{"formula": "TiAl", "sg": "I41/amd", "xc": "PET-MAD-S 1.6 (machine-learned potential)", "V/N [Å³ per atom]": 16.4}
{"formula": "monoclinic Hf₃TiS₃Se₅", "sg": "#6", "xc": "r2SCAN+D3(BJ)", "formation energy [eV per atom]": -1.60}
{"formula": "hexagonal Hf₃ZrIn₃", "sg": "#176", "case": "(0001) surface, 5.0 Å film", "xc": "r2SCAN meta-GGA", "D(E) averaged from about 0.2 eV below to about 0.2 eV above E_F [states/eV per atom]": 0.953}
{"formula": "BaCuBi", "sg": "P-6m2", "case": "(11-20) surface, 6.9 Å film", "xc": "HISS", "CBM depth below vacuum [eV]": 3.05}
{"formula": "trigonal NbWAlC", "sg": "#164", "case": "neutral Al_C defect (next to 6 W), 32-atom cell, from the pure elements", "xc": "r2SCAN meta-GGA", "energy of formation [eV]": 4.51}
{"formula": "rhombohedral Ca₂SCl₂", "sg": "#166", "case": "2D form, 2 layers", "xc": "MACE-MPA-0+D3(BJ) (machine-learned potential)", "energy of cleavage [J/m^2]": 0.22}
{"formula": "hexagonal Ti₄Ir₃", "sg": "#176", "xc": "r2SCAN meta-GGA", "V/N [Å³ per atom]": 15.5}
{"formula": "triclinic SrAu₃Si₂", "sg": "#2", "case": "Sn_Si defect (6-fold site), 1 in 8", "xc": "DFT (PBEsol)", "substitutional energy [eV]": -0.09}
{"formula": "tetragonal InBN₂", "sg": "#122", "case": "(110) surface, 9.5 Å film", "xc": "HSEsol", "VBM depth below vacuum [eV]": 5.60}
{"formula": "monoclinic Cd₂ZnS₂Se", "sg": "#8", "case": "neutral Vac_Se defect (site 2 of 2), 24-atom cell, from the pure elements", "xc": "r2SCAN meta-GGA", "energy of formation [eV]": 2.58}
{"formula": "rhombohedral Sc₃HfPd₄", "sg": "#166", "xc": "r2SCAN meta-GGA", "D(E) averaged from about 0.2 eV below to about 0.2 eV above E_F [states/eV per atom]": 0.659}
{"formula": "tetragonal NaAlSe₂", "sg": "#122", "case": "Br_Se defect, 1 in 16", "xc": "M11", "computed ε(lowest unoccupied) − ε(highest occupied) [eV]": 4.137, "net spin magnetisation per cell [μB]": 1, "largest local magnetic moment (spin contribution) [μB]": 0.114}
{"formula": "orthorhombic YPdGa₂", "sg": "#63", "case": "(010) surface, 5.0 Å film", "xc": "HSE06 hybrid DFT", "remark": "doubtful: it includes the strain energy of another functional's geometry", "surface energy σ [J/m^2]": 1.26}
{"formula": "monoclinic Sr₂Cu₇AgAs₄", "sg": "#12", "case": "close pair", "xc": "HSE06 hybrid DFT", "remark": "doubtful: it includes the strain energy of another functional's geometry", "pairwise interaction energy ΔE_int (positive = repulsive) [eV]": 0.052}
{"formula": "YZrN2", "sg": "R-3m", "case": "Hf substituting for Zr, 1 in 7", "xc": "BEEF-vdW", "D(E) averaged from about 0.4 eV below to about 0.4 eV above E_F [states/eV per atom]": 0.228}
{"formula": "Ta4CoP", "sg": "I422", "case": "neutral Ta-on-Co antisite, 24-atom cell", "xc": "PBEsol+DMFT", "largest long-lived d-shell local moment in the paramagnetic state [μB]": 0.186, "highest instantaneous on-site magnetic moment of the d electrons [μB]": 1.453}